Simulation summary

| crystal | system | functional | remark | result |
|---|---|---|---|---|
| (2×1)-reconstructed Si(100) carrying one H on every dimer atom | etch step (*Si)SiF3 + HF(g) + NH3(g) → *SiH + NH3(g) + SiF4(g) (HF breaking the last Si-Si back bond, with NH3 as the proton's relay; once the site has reacted with 2 HF), 1.18 nm² supercell | ωB97M-V//r2SCAN+rVV10 with a CCSD(T) cluster correction | not checked against measurements | initial-state coadsorption energy E_coads for both molecules (negative values indicate binding) -0.85 eV; reaction energy at infinite separation of both reactants and products -1.54 eV; reaction energy before product desorption, relative to the separated reactants -2.05 eV; energy to desorb both gaseous products 0.51 eV |
| hydroxylated (0001) surface of α-quartz SiO2 with 9.7 geminal Si-OH groups per nm² | etch step (*O)2Si(OH)2 + H2O(g) + H2O(g) → (*O)Si(OH)3 + *OH + H2O(g) (H2O breaking the Si-O back bond, with a second H2O as the proton's relay), cell area 1.44 nm² | rev-vdW-DF2//r2SCAN+rVV10 | not checked against measurements | E(slab with both reactants co-adsorbed) − E(slab) − ΣE(isolated molecules) -1.08 eV; energy of reaction for infinitely separated reactants and products 0.94 eV; rxn energy (sep. reactants → sep. products, best site found) 0.15 eV; energy of the adsorbed products relative to the separated reactants 0.36 eV |
| amorphous Si3N4 with 4.3 NH2 and 4.3 NH per nm² | etch step (*N)3SiF + HF(g) + NH3(g) → (*N)2SiF2 + *NH + NH3(g) (HF breaking the Si-N back bond, with NH3 as the proton's relay), at the Si that starts bonded to F at 1.61, N at 1.74, N at 1.74 and N at 1.75 Å, whose 1.74 Å bond breaks, 1.16 nm² cell | r2SCAN+rVV10 | not checked against measurements; one patch of a glass that a learned potential made; one site of one small amorphous model; the surface is metastable, as it has a lower form | E(slab with both reactants co-adsorbed) − E(slab) − ΣE(isolated molecules) -1.49 eV |
| OH/H-terminated Si0.5Ge0.5(100) (OH on Si and H on Ge in each dimer, alternating sides of the row) | etch step (*Ge)(*GeH)(*Si)Si(OH) + HF(g) + H2O(g) → (*Ge)(*GeH)SiF(OH) + *SiH + H2O(g) (HF breaking the Si-Si back bond, with H2O as the proton's relay), silicon atom with starting bonds of 1.66 Å to oxygen, 2.36 Å to silicon and 2.40 and 2.47 Å to germanium, losing the 2.36 Å bond, 1.22 nm² simulation cell | rev-vdW-DF2//r2SCAN+rVV10 | not checked against measurements; one random arrangement of the alloy | E(slab with both reactants co-adsorbed) − E(slab) − ΣE(isolated molecules) -1.25 eV |
| monoclinic HfO2(001) after amination, with 3.8 bridging NH2 and 3.8 bridging OH per nm² | etch step *Hf + *OH + HF(g) + NH3(g) → *Hf-F + H2O(g) + NH3(g) (HF turning OH into H2O, with NH3 as the proton's relay), 1.06 nm² supercell | rev-vdW-DF2//r2SCAN+rVV10 | not checked against measurements; the surface is metastable, as it has a lower form | initial-state coadsorption energy E_coads for both molecules (negative values indicate binding) -1.61 eV |
| H/Ge(100)-(2×1) with H-Ge-Ge-H dimers | etch step (*Ge)2(*GeH)GeH + H2O(g) + NH3(g) → (*Ge)2(*GeH)Ge(OH) + H2(g) + NH3(g) (H2O replacing H, with NH3 as the proton's relay), cell area 1.28 nm² | HSE06-D3(BJ)//r2SCAN+rVV10 | not checked against measurements | E(slab with both reactants co-adsorbed) − E(slab) − ΣE(isolated molecules) -0.68 eV; energy of reaction for infinitely separated reactants and products 0.12 eV; energy of the adsorbed products relative to the separated reactants -0.35 eV; ΔE_des for removal of both gas-phase products 0.48 eV |
| AlN(10-10) surface with every top-layer Al capped by one NH2 and every top-layer N capped by one H | reaction N-AlMe(OiPr)* + NH3 + NH3 → N-Al(NH2)(OiPr)* + CH4 + NH3 (co-reactant's ligand exchange; following N-H* + AlMe2(OiPr) → N-AlMe(OiPr)* + CH4; the grafted Al is bonded to one N and one NH2 of the surface), 0.93 nm² supercell | RPBE//r2SCAN+rVV10 | not checked against measurements | coadsorption energy E_co-ads of both molecules before they react, negative if bound 0.04 eV; E_rxn (separated products vs. separated reactants) -0.83 eV; energy change from the separated reactants to the separated products, at the energetically preferred site found -1.07 eV; reaction energy ΔE, separated reactants → adsorbed products (before desorption) -0.57 eV; ΔE_des for release of both gas-phase products -0.26 eV |
| GaN(0001), with three F for every four top Ga atoms | etch step *GaF2 + *N + HF(g) + HF(g) → *GaF2-F + *N-H + HF(g) (HF splitting its H-F bond over GaF2 and N, with a second HF as the proton's relay), 1.05 nm² supercell | RPBE//r2SCAN+rVV10 | not checked against measurements; the polar slab has an unscreened field | initial-state coadsorption energy E_coads for both molecules (negative values indicate binding) -1.09 eV |